First-principles data

Compound, System, Theory, Fe-P distance (center to ligand) [Å], P-Fe-P angle [degrees]
gaseous Fe(PF3)3, name: tris(trifluorophosphine)iron, ωB97X-D3(BJ), 2.115, 99